Simulation summary

formula & symmetry & case & functional & result \\
\hline
MoTe2 & Pnnm & - & r2SCAN meta-GGA & density of states N(E) averaged over approximately E_F ± 0.2 eV 0.298 states/eV per atom; direction-averaged ω_p 1.762 eV; bulk resistivity × MFP, directional mean 70.66 10⁻¹⁶ Ω m² \\
TiIrGe & P-6m2 & - & r²SCAN+rVV10 & density of states N(E) averaged over approximately E_F ± 0.2 eV 0.643 states/eV per atom; average Fermi velocity 4.383 10⁵ m/s \\
GePdTi & P-62m & ε_biax = +1.2% in the (0001) plane & DFT-LDA & density of states N(E) averaged over approximately E_F ± 0.2 eV 0.490 states/eV per atom; energy relative to the unstrained structure 1.995 meV/atom; average in-plane normal stress (+ tensile, − compressive) 1.878 GPa \\
Hf2S5TeW & P3m1 & - & rVV10 & density of states N(E) averaged over approximately E_F ± 0.2 eV 0.490 states/eV per atom; polycrystalline shear modulus in the Voigt-Reuss-Hill approximation 18.28 GPa; Hill-averaged Young's modulus 48.21 GPa; elastic stiffness coefficient c11 109.7 GPa; elastic stiffness coefficient c12 63.95 GPa; elastic stiffness coefficient c13 12.79 GPa \\
CuPtW & P4/nmm & - & WC & density of states N(E) averaged over approximately E_F ± 0.2 eV 0.482 states/eV per atom \\
Au4Mg3Y & P4/mmm & lattice fixed to that of Mg3YPd4 & MS2 & density of states N(E) averaged over approximately E_F ± 0.2 eV 0.389 states/eV per atom \\
CoCuTiW & Pmmm & -1% uniaxial strain parallel to [001] & optB88-vdW & density of states N(E) averaged over approximately E_F ± 0.2 eV 0.924 states/eV per atom; average Fermi velocity 3.637 10⁵ m/s \\
Ba4SbP & P4/mmm & on the lattice of Ba4AsP & GAM & density of states N(E) averaged over approximately E_F ± 0.2 eV 0.507 states/eV per atom \\
NV2Zr & P4/nmm & - & LDA+SOC & density of states N(E) averaged over approximately E_F ± 0.2 eV 0.850 states/eV per atom \\
CaCu4In & F-43m & - & DFT-LDA & density of states N(E) averaged over approximately E_F ± 0.2 eV 0.483 states/eV per atom \\
Zr2CuZn6 & P6/mmm & on the lattice of Zr2AgZn6 & AM05 & density of states N(E) averaged over approximately E_F ± 0.2 eV 0.604 states/eV per atom \\
hcp Lu & - & +3% biaxial strain in (11-20), no Poisson relaxation & r2SCAN meta-GGA & density of states N(E) averaged over approximately E_F ± 0.2 eV 1.778 states/eV per atom; average Fermi velocity 2.799 10⁵ m/s; direction-averaged ω_p 3.837 eV; bulk resistivity × MFP, directional mean 10.52 10⁻¹⁶ Ω m²; energy relative to the unstrained structure 18.21 meV/atom; average in-plane normal stress (+ tensile, − compressive) 2.975 GPa \\
Al3As2InN2 & Cm & - & HSE06 hybrid DFT & density of states N(E) averaged over approximately E_F ± 0.2 eV 0.040 states/eV per atom \\
PdZn3 & Cmcm & - & AM05 & density of states N(E) averaged over approximately E_F ± 0.2 eV 0.317 states/eV per atom \\
FeB-type HfSi & - & applied [010]–[100] shear of +2.25% & HSE12s & density of states N(E) averaged over approximately E_F ± 0.2 eV 0.179 states/eV per atom; energy relative to the unstrained structure 4.307 meV/atom; stress in shear 3.601 GPa \\
Fe4GeSi3Y2 & Amm2 & ε_biax = -1.2% in the (001) plane & MS1 & density of states N(E) averaged over approximately E_F ± 0.2 eV 0.885 states/eV per atom \\
Al4InLa2Zn3 & P-4m2 & - & HSE06 hybrid DFT & density of states N(E) averaged over approximately E_F ± 0.2 eV 0.234 states/eV per atom; polycrystalline shear modulus in the Voigt-Reuss-Hill approximation 53.84 GPa; Hill-averaged Young's modulus 129.4 GPa; elastic stiffness coefficient c11 134.4 GPa; elastic stiffness coefficient c12 29.19 GPa; elastic stiffness coefficient c13 48.40 GPa \\
HfTaNbC2 & Imm2 & +2% biaxial strain in the (001) plane & HSE06 hybrid DFT & density of states N(E) averaged over approximately E_F ± 0.2 eV 0.259 states/eV per atom; energy relative to the unstrained structure 18.61 meV/atom; average in-plane normal stress (+ tensile, − compressive) 10.15 GPa \\
1T-SiTe2 & P-3m1 & -1% uniaxial strain parallel to [11-20] & r²SCAN+D3(BJ) & density of states N(E) averaged over approximately E_F ± 0.2 eV 0.392 states/eV per atom; average Fermi velocity 5.201 10⁵ m/s; energy relative to the unstrained structure 0.416 meV/atom; tension-positive uniaxial stress -0.507 GPa \\
AgAl3Ba & I4mm & lattice fixed to that of BaAgGa3 & optB88-vdW & density of states N(E) averaged over approximately E_F ± 0.2 eV 0.480 states/eV per atom \\
AlAs3BiIn3 & R3m & - & MS0 & density of states N(E) averaged over approximately E_F ± 0.2 eV 0.066 states/eV per atom \\
CdSn3Se4 & P4/mmm & +4.5% shear strain between [100] and [001] & HSE03 & density of states N(E) averaged over approximately E_F ± 0.2 eV 0.060 states/eV per atom; energy relative to the unstrained structure 3.023 meV/atom; stress in shear 0.809 GPa \\
CoN2Ti4Zn & Amm2 & +2.4% biaxial strain in (010), no Poisson relaxation & DFT-LDA & density of states N(E) averaged over approximately E_F ± 0.2 eV 0.650 states/eV per atom \\
1T-Se2V & - & ε_biax = +1.6% in the (0001) plane & rVV10 & density of states N(E) averaged over approximately E_F ± 0.2 eV 0.634 states/eV per atom; average Fermi velocity 1.930 10⁵ m/s; spin polarisation near the Fermi level 41.61 %; maximum site-projected spin moment 1.022 μ_B; energy relative to the unstrained structure 2.786 meV/atom; average in-plane normal stress (+ tensile, − compressive) 1.209 GPa \\
VTa2NbC4 & Cmmm & - & DFT-LDA & density of states N(E) averaged over approximately E_F ± 0.2 eV 0.401 states/eV per atom \\
Rh5Ti & Cmmm & - & WC & density of states N(E) averaged over approximately E_F ± 0.2 eV 1.093 states/eV per atom \\
Cu3In2Te2 & R-3m & - & AM05 & density of states N(E) averaged over approximately E_F ± 0.2 eV 0.231 states/eV per atom \\
OSc6Zn2 & Fm-3m & lattice fixed to that of Mg2Sc6O & WC & density of states N(E) averaged over approximately E_F ± 0.2 eV 0.950 states/eV per atom \\
CuHfMoTi & P4mm & - & r²SCAN+SOC & density of states N(E) averaged over approximately E_F ± 0.2 eV 0.884 states/eV per atom; average Fermi velocity 3.540 10⁵ m/s \\
Hg2Ge2Bi3As & C2 & - & PBEsol+D3(BJ) & density of states N(E) averaged over approximately E_F ± 0.2 eV 0.150 states/eV per atom \\
Au2In & Cmc21 & - & r²SCAN+SOC & density of states N(E) averaged over approximately E_F ± 0.2 eV 0.257 states/eV per atom \\
In3GaPSb3 & R3m & - & AM05 & density of states N(E) averaged over approximately E_F ± 0.2 eV 0.045 states/eV per atom \\